Calculated properties

In2Mg6Sr (P4/mmm, No. 123)
functional: r²SCAN
density of states at the Fermi level: 0.38 per eV per atom

Ru2SnTa (I4/mmm, No. 139)
functional: r²SCAN
average spin moment per Ru atom including induced moments: 0.56 μB

Ba2O5Se (I4mm, No. 107)
functional: r²SCAN
barium electric field gradient (Vzz): 6.36 ×10²¹ V/m²
EFG asymmetry (Ba): 0.48
absolute value of the nuclear quadrupole coupling constant of barium: 36.3 MHz
max. NQR freq. (Ba): 18.9 MHz
selenium electric field gradient (Vzz): -0.30 ×10²¹ V/m²
EFG asymmetry (Se): 0.00

BaSr2RuO6 (P21/c)
functional: r²SCAN
nearest-neighbour Ru–O distance: 1.92 Å
nearest-neighbour Sr–O distance: 2.46 Å
nearest-neighbour Ba–O distance: 2.52 Å

Cr2Ni9Ti (P4/mmm, No. 123)
functional: r²SCAN
saturation magnetisation μ_0M_s: 0.40 T
spin polarization at the Fermi level: 82 %

TaV6Ru5 (Immm)
functional: r²SCAN
free-carrier plasma frequency: 4.14 eV
√⟨v_F²⟩: 3.16 ×10⁵ m/s
electrical resistivity times electron MFP: 10.1 ×10⁻¹⁶ Ω m²
minimum plasma energy ħω_p: 4.01 eV
max. plasma freq.: 4.34 eV
electrical resistivity times electron mean free path (ρ·λ) for transport along the best axis: 9.16 ×10⁻¹⁶ Ω m²

Ti5TaPt2 (P-4m2)
functional: r²SCAN
ρ × λ (worst axis): 16.3 ×10⁻¹⁶ Ω m²

FMoO4Sc (C2/m, No. 12)
functional: r²SCAN
scandium 3d occupation number per atom: 1.1
occupied Sc 3d band centre relative to the VBM: -2.73 eV
molybdenum 4d occupation number per atom: 3.4
occupied Mo 4d band centre relative to the VBM: -3.48 eV
oxygen 2p occupation number per atom: 4.8
occupied O 2p band centre relative to the VBM: -1.75 eV

C8H10N2O3 (Cc)
functional: r2SCAN+rVV10 shifted to the HSE06 gap
RI at 589 nm (along b): 1.65
n(589 nm) at 3° from c: 1.68
index of refraction at 589 nm approximately perpendicular to the bc-plane: 2.17

N2PoTh2 (I4/mmm, No. 139)
functional: r2SCAN shifted to the HSE06 gap with spin–orbit coupling
calculated absorption onset energy minus bandgap: 0.23 eV
energy at which direct absorption first reaches 10 per micrometre: 2.35 eV
α at 589 nm (direct transitions only): 7.0 per μm
η_max of an ideal 0.5 μm thick solar cell (direct transitions only): 26.3 %

Ca3MgTe8Y3 (R-3m, No. 166)
functional: r2SCAN+rVV10
ρ × λ (worst axis): 53.0 ×10⁻¹⁶ Ω m²

Bi2NiZr4 (I4/mcm, No. 140)
functional: r²SCAN
absorption cross section per particle volume (C_abs/V) for a small sphere immersed in water, 400 to 700 nm: 14 μm²/μm³
absorption cross section per particle volume (C_abs/V) for a small sphere immersed in water, 700 to 1350 nm: 5.1 μm²/μm³

K2O12RuTe3 (R-3m, No. 166)
functional: r²SCAN
nearest-neighbour Te–O distance: 1.89 Å
nearest-neighbour Ru–O distance: 1.97 Å
nearest-neighbour K–O distance: 2.96 Å

ScMg4Rh5 (P4/mmm)
functional: r²SCAN
C11: 208 GPa
C12: 96.0 GPa
C13: 91.8 GPa
C33: 208 GPa
C44: 70.5 GPa
C66: 75.4 GPa

Sc3Zn (P63/mmc, No. 194)
functional: r²SCAN
mean atomic volume: 21.2 Å3/atom

Hf9Re4Fe (P63/mmc)
functional: r²SCAN
mean atomic volume: 19.0 Å3/atom

CrSi (P4/nmm, No. 129)
functional: r²SCAN
formation energy: -0.14 eV atom⁻¹
lab value: CrSi (P213): formation enthalpy -53.6 kJ/mol

Rh6TiZr (P63/mmc, No. 194)
functional: r²SCAN
ε2 at 0.5 eV excluding the intraband (Drude) term: 107
ε2 at 0.75 eV excluding the intraband (Drude) term: 73
ε2 at 1 eV excluding the intraband (Drude) term: 59
ε2 at 1.25 eV excluding the intraband (Drude) term: 36
ε2 at 1.5 eV excluding the intraband (Drude) term: 32
ε2 at 2 eV excluding the intraband (Drude) term: 32

O12Rh2Se4Sr (P2/m, No. 10)
functional: r2SCAN shifted to the HSE06 gap
energy at which direct absorption first reaches 1 per micrometre: 3.44 eV
calculated absorption onset energy minus bandgap: 0.19 eV
energy at which direct absorption first reaches 10 per micrometre: 4.13 eV
α at 589 nm (direct transitions only): 0.00 per μm
η_max of an ideal 0.5 μm thick solar cell (direct transitions only): 1.2 %

CaSb2Sr3 (Ibam, No. 72)
functional: r2SCAN+rVV10
density of states at the Fermi level with spin-orbit coupling: 0.10 per eV per atom

PbNiAtO6 (P312)
functional: r2SCAN+U
mean atomic volume: 12.7 Å3/atom

AcLiO6Pu (P312, No. 149)
functional: r2SCAN with spin–orbit coupling
valence-band spin splitting: 230 meV
conduction band spin-splitting energy: 44 meV
spin-splitting coefficient αCB: 0.18 eV Å

AsBi2Te3Y6 (C2/m, No. 12)
functional: r2SCAN+rVV10
C11: 133 GPa
C12: 23.4 GPa
C13: 27.6 GPa
C22: 117 GPa
C23: 60.0 GPa
C33: 110 GPa

Co2InSc6 (Immm, No. 71)
functional: r²SCAN
Co–Co nearest-neighbor distance: 2.16 Å
nearest-neighbour Sc–Co distance: 2.56 Å
nearest-neighbour Sc–In distance: 2.91 Å